Computed values

| Formula | Space group | Case | Functional | Remark | Result |
|---|---|---|---|---|---|
| amorphous multicomponent oxide with In, Ga and Zn cations in a mole ratio of 1:4:1 | - | O atom (bonded to 1 In and 3 Zn at 1.95 to 2.12 Å), defect-free, quenched sample 4 | r2SCAN | such values missed their lab check; a learned potential made the glass | electric quadrupole coupling constant C_Q of the O-17 nucleus 2.13 MHz; asymmetry parameter η of the electric field gradient tensor 0.59 |
| gas-phase formation of HfF2I2 and HF from HfF3I and HI by protonolysis | - | - | r2SCAN-D4//ωB97X-D3(BJ) | the same calculation in ωB97M-V missed its lab check on activation energies; the saddle lies below the separated products | enthalpy of activation at 298 K (singlet pathway, from separated reactants) 20.5 kJ/mol |
| Re on W's site in amorphous Ta40W35Si25 | - | mean over sites | r2SCAN | not checked against measurements; a learned potential made the glass; only 2 sites gave a value | E_f of the substitutional defect relative to bulk Re and bulk W -0.45 eV |
| the gas-phase ion-pair formation e⁻ + LaCl2(OtBu) → LaCl2⁺ + OtBu⁻ + e⁻ | - | - | B2GP-PLYP-D3(BJ)//ωB97X-D3(BJ) | not checked against measurements | 0 K thermochemical threshold energy 9.24 eV |
| non-crystalline InGaZnO4 | - | In atom (neighbours O at 2.06, 2.07, 2.16 and 2.21 Å; H at 1.84 Å; nearest metal In at 3.24 Å; 1.84 Å from the defect) at an O vacancy holding two H (charge 0; as one H on metal and a hydroxyl; the missing O was bonded to 3 In; nearest metals In at 2.0 Å, In at 2.2 Å, In at 2.3 Å, Zn at 3.0 Å and In at 3.2 Å) | r2SCAN ΔSCF | not checked against measurements; a learned potential made the glass; includes a lasting rearrangement of the glass | In 3d XPS binding energy shift vs. the mean over In atoms in the defect-free film 0.00 eV |
| Rh(CH2CHCH2)3(ads) on H-precovered Rh(111) with an H areal density of 5.1 × 10^14 cm⁻² | - | 1.57 nm² cell | r2SCAN+rVV10//rev-vdW-DF2 | the same calculation in rev-vdW-DF2 missed its lab check on clean surfaces; the slab's lower magnetic state isn't used | adsorption energy E_ads (negative = bound) -2.20 eV |
| (2×1)-reconstructed Si(100) surface with each dimer atom capped by a single H | - | band of the antisymmetric Hf-N stretch of N bonded to two C and Hf (mixed with the rock of CH3 bonded to C; skeletal bend at N bonded to two C and Hf; one mode per cell) at the reacting site after the step Si-H* + Hf(NEt2)4 → Si-Hf(NEt2)3* + HNEt2, 1.2 nm² cell | rev-vdW-DF2 | the product may have lower forms | harmonic frequency 429 1/cm |
| O interstitial near the interfaces of HfO2 on SiO2 on Si(110) | - | 3.3 Å into the Si from interface 1, the upper (110) face of Si against SiO2, bonded to 2 Si at charge 0 | HSE06 | one site in one model | total spin magnetisation in charge state 0 0.00 μ_B; shortest bond distance from the O atom, to a neighbouring Si, charge state 0 1.629 Å; IAO charge of the O atom, charge state 0 -0.91 e |
| amorphous InZnO_x (In/Zn = 2/1) | - | O atom (bonded to 4 In; 3.99 Å from the defect) at an O vacancy (charge +2; the missing O was bonded to 3 In and 1 Zn; nearest metals In at 2.3 Å, In at 2.5 Å, In at 2.6 Å, In at 2.8 Å and Zn at 2.9 Å) | r2SCAN | not checked against measurements; a learned potential made the glass; includes a lasting rearrangement of the glass; without the cell's charged background, about 0.2 eV higher per unit of positive charge; with the core hole its sign may differ | initial-state O 1s core-level binding energy shift relative to the O average in the defect-free film 0.14 eV; initial-state O 1s core-level binding energy shift relative to the same atom in the defect-free structure 0.00 eV |
| hydroxylated monoclinic HfO2(-111), with 2.3 terminal OH and 2.3 bridging OH per nm² | - | C atom (in C13H17HfO; bonded to 3 C and Hf; one of 2 alike) of the adsorbed product of the step O-H* + Hf(MeCp)2Me(OMe) → O-Hf(MeCp)2(OMe)* + CH4, coverage 0.76 per nm² | PBEsol ΔSCF on r2SCAN+rVV10 geometries | not checked against measurements; the product may have lower forms | core-level C 1s binding-energy shift (relative to C bonded to 3 C and Hf in gaseous Hf(MeCp)2Me(OMe)) -0.13 eV |
| Pt at the Rh/SiO2 coincidence phase boundary, (111) plane of Rh against the O-terminated (0001) plane of α-quartz SiO2 | - | one solute atom per 0.81 nm², matched at 13:4 surface cells, rotated by 13.9°, SiO2 strained by -1.5% and -1.5% | RPBE | not checked against measurements; an idealized interface, with no sites tried inside the SiO2 | solute segregation energy to the lowest-energy site from a substitutional site in bulk Rh (negative if bound) -0.17 eV |
| the reaction SiHCl3* → SiCl3* + H* on Si-terminated Mo3Si(110) precovered with 8.9 Cl per nm² | - | 1.35 nm² cell | r2SCAN+rVV10//rev-vdW-DF2 | the same calculation in rev-vdW-DF2 missed its lab check on clean surfaces' barriers; the layer rearranges into a higher form than its reference, and a lower one may exist; DFT didn't follow the whole path; it binds differently on the clean surface; the clean surface's value is doubtful | transition-state energy relative to that on the clean surface, both referenced to the gas phase 2.92 eV |
| initially clean Cu2O(111) with 9.7 adsorbed HBr molecules per nm² | - | removal of one surface atom as H2O(g), 1.24 nm² cell | rev-vdW-DF2//r2SCAN+rVV10 | not checked against measurements; a rebuilt layer, which a real surface needn't reach; an upper bound | lowest removal energy found among the sites, with any ligands supplied by the surface 0.74 eV |
| cubic Y2O3 | - | Cl_O center, net spin 0 μB at charge +1 and 1 μB at charge 0 | DD-r2SCAN | the host also self-traps holes; such values missed their lab check | vertical optical emission energy, defect to valence band, charge 0 before capture 4.24 eV |
| TaC | Fm-3m | interstitial palladium diffusion | r2SCAN | not checked against measurements | migration energy for three-dimensional diffusion 2.15 eV; highest saddle-point energy along the Pd diffusion path relative to bulk Pd 10.76 eV; relative energy of the true interstitial configuration, referenced to the most stable configuration with the atom on a host site 0.18 eV; activation energy for migration as a true interstitial, with no stop on a host atom's site 1.97 eV |
| zinc-blende ZnS | - | C_Zn center | DD-RSH-CAM | a charge may not be stable; a further charge may be stable | lower end of the stable charge-state range -2 e |
| ordered In0.5Ga0.5As | - | As primary knock-on atom (PKA), CuAu-ordered zinc blende structure, bonded to 2 Ga and 2 In, 144-atom cell at 0 K, kicked along [-1 0.25 0.08], 41° from pointing at a bonded neighbour, on a line that passes 1.6 Å from the Ga atom 1.9 Å ahead | r2SCAN molecular dynamics | - | maximum kinetic energy of any atom other than the PKA at a recoil energy of 17.2 eV 2.5 eV |
| reaction Ir(cyclo[CCH2CH2CHCHCH2CH2CH])(MeCp)* → Ir(MeCp)* + cyclo[CCH2CH2CHCHCH2CH2CH]* on Ir(111) precovered with 5.0 O per nm² | - | 1.61 nm² cell | harmonic transition-state theory on optB88-vdW//rev-vdW-DF2 | the same calculation in rev-vdW-DF2 missed its lab check on clean surfaces' barriers; an adsorbate's ring lies on the surface, and has nearly left its metal; only an estimate, as no saddle converged | 200 °C forward rate constant, log10(k/s⁻¹) -8.2; 300 °C forward rate constant, log10(k/s⁻¹) -4.4; 400 °C forward rate constant, log10(k/s⁻¹) -1.8 |
| hexagonal BN | - | V_N–Mg_B pair, at the measured lattice, charge -1, spin 1/2, about Cs symmetry, nucleus: N with 3 B at 1.44 to 1.45 Å, 3.48 Å from the atom with the most spin, mean of 2 alike | PBEsol on HSE06 geometries | - | ¹⁴N isotropic hyperfine coupling constant 2.38 MHz; ¹⁴N dipolar HFCC A_dip (A∥ = A_iso + 2A_dip) 0.55 MHz; C_Q(¹⁴N) 0.10 MHz; spin density integrated over the atom's Voronoi cell 0.015 electrons |
| gaseous WO2(OMe) | - | name: methoxodioxotungsten | G0W0@ωB97X-D3(BJ)//ωB97X-D3(BJ) | not checked against measurements | binding energy of occupied level 13, counted from the highest, with levels of like energy grouped 27.9 eV; binding energy of occupied level 14, counted from the highest, with levels of like energy grouped 28.3 eV; binding energy of occupied level 15, counted from the highest, with levels of like energy grouped 31.8 eV |
| HfB2 | P6/mmm | O_i center, most stable site, O next to 1 B, O taken from H2O with release of H2 | PBEsol on rescaled r2SCAN geometries | not checked against measurements | heat of solution without zero-point correction 4.49 eV; ΔE_sol (with r2SCAN ZPE correction) 4.33 eV |
| wet-etch step in which HF and H3O⁺ in water jointly break the Zr-O bond of the ZrO2 cluster model Zr(OH)3-OZr(OH)3 | - | 3 further explicit waters, etchant at 1 mol/L, its parts already together, a path on which the metal first binds the new group | r2SCAN-D4/SMD//B3LYP-D4 | this method missed its lab check; includes the metal's uptake of water; the metal may hold too few waters; forms with a further bridge, which can be much lower, were left out | relative Gibbs energy of the post-reaction complex (25 °C, separated reactants as zero) -149.1 kJ/mol |
| zinc-blende CdTe | - | O_i center, in the lowest form on its migration path | r2SCAN | a rival form or path lies close; not checked against measurements | lowest principal value of the force dipole tensor at defect charge q = 0 (positive when it dilates the crystal) 2.2 eV; median of the three elastic dipole tensor eigenvalues for the defect with charge 0 (positive when the crystal tends to expand) 2.4 eV; highest principal component of the elastic dipole tensor, P_max (charge state 0, positive for expansion of the host) 6.0 eV |
| Bi_2 on bare Ge(100)-p(2×2) with tilted (buckled) dimers | - | lowest form found, unreacted with the surface | PBEsol | the same calculation in r2SCAN+rVV10 missed its lab check; may include a change of the surface itself | binding energy per atom relative to isolated adatoms (positive = bound) 0.64 eV; adatom detachment energy (one atom, final state an isolated adatom) 1.27 eV |
| reactant complex of the gas-phase oxidative addition Rh(Me-amd)(CO) + CH3CH2I → Rh(Me-amd)(C2H5)I(CO) | - | singlet; Me-amd: N,N'-dimethylacetamidinate | PBE0-D3(BJ)//ωB97X-D3(BJ) | not checked against measurements | enthalpy minus the summed enthalpies of the isolated reactants, all at 298 K -114.1 kJ/mol |
| monoclinic ZrO2 | - | V_O–Nb_Zr pair, charge -2, spin 1/2, on the O site with 4 Zr at a mean 2.21 Å, about C1 symmetry, nucleus: Zr with 6 O at 2.08 to 2.26 Å, 3.2 Å from the atom with the most spin | DD-PBE0 on HSE06 geometries | not checked against measurements | ⁹¹Zr quadrupole coupling constant C_Q -27.8 MHz |
| clean rutile SnO2(110) | - | ordered monolayer of the phosphonic acid C11H26NO3P (R-PO(OH)2 → RPO3H* + H*, R = 11-aminoundecyl, H* on a surface anion), 2.33 molecules per nm², 1 per cell | optB88-vdW on rev-vdW-DF2 geometries | this kind of calculation missed its lab check; sensitive to the slab's thickness; such changes were mostly too negative; protons moved, so the layer isn't quite the equation's product; may be far off, as the layer closes the slab's gap | change in work function after coating, taken as the vacuum-level step with band bending neglected -1.41 eV |
| Co | P63/mmc | free-standing 2.38 nm thick (0001) film, 12 atomic layers | RPBE on rescaled PBEsol geometries | not checked against measurements | energy per atom relative to the bulk crystal at 0 K 0.107 eV/atom; excess energy per unit nominal surface area at 0 K 1.87 J m⁻² |
| amorphous GaZnO_x (Ga/Zn = 1/5) | - | O atom (neighbours Zn at 1.90 Å (which has 4 O), Zn at 1.91 Å (3 O), Zn at 1.94 Å (4 O), Zn at 2.07 Å (4 O); 3.23 Å from the defect) at an O vacancy holding two H (charge 0; as two H on metals; the missing O was bonded to 1 Ga and 3 Zn; nearest metals Ga at 1.8 Å, Zn at 2.0 Å, Zn at 2.7 Å, Zn at 2.8 Å and Zn at 3.1 Å) | HSE06 on r2SCAN geometries | such values missed their lab check; a learned potential made the glass | electric quadrupole coupling constant C_Q of the O-17 nucleus -1.38 MHz; asymmetry parameter η of the electric field gradient tensor 0.48 |
| amorphous Ga-Zn oxide (Ga:Zn = 1:2) | - | O atom (neighbours Ga at 1.86 Å (which has 4 O), Ga at 1.88 Å (4 O), Zn at 2.02 Å (4 O); 3.78 Å from the defect) at an O vacancy (charge 0; the missing O was bonded to 1 Ga and 2 Zn; nearest metals Zn at 1.4 Å, Ga at 1.5 Å, Zn at 2.2 Å, Ga at 3.2 Å and Ga at 3.5 Å), 1 eV broadening, energy scale calibrated to ZnO's measured peak | r2SCAN with half a core hole | not checked against measurements; a learned potential made the glass | oxygen K-edge photoabsorption cross section at peak 1 of 2 1.14 Mb; O K-edge absorption cross section at the 2nd of 2 peaks 0.45 Mb |
| Mg substituting for Si at the (011) twin boundary in MnP-type NiSi | - | substituting for Si 0.9 Å from the boundary plane, one solute atom per 0.66 nm² | r2SCAN | not checked against measurements | energy of the segregated solute minus that of the solute on a substitutional site in bulk NiSi 0.09 eV |
| formation of SiH3* and Cl* from SiH3Cl* on the Co/Si-terminated CoSi(100) slab at an initial coverage of 13.7 Si* per nm² | - | 1.17 nm² cell | rev-vdW-DF2 | this method missed its lab check on clean surfaces' barriers; it binds differently on the clean surface | transition-state energy relative to that on the clean surface, both referenced to the gas phase 1.42 eV |